silicon contacted by amorphous Mo0.33Si0.67 (sample 1) with As in place of Si at site 1 of plane 4 (4 neighboring Si atoms); DFT-r2SCAN; volume added by the dopant: 3.47 Å³; energy left once the dopant is taken out: 0.0012 eV; volume change left once the dopant is taken out, in size: 0.053 Å³
B substituting for Ge in the amorphous Ti0.50(Si,Ge)0.50 contact film on Si0.5Ge0.5 (site 5 with 2 Ti, 2 Ge and 2 Si neighbors, wide sample 9); DFT-r2SCAN; volume added by the dopant: -11.9 Å³; energy left once the dopant is taken out: 0.0012 eV; volume change left once the dopant is taken out, in size: 0.022 Å³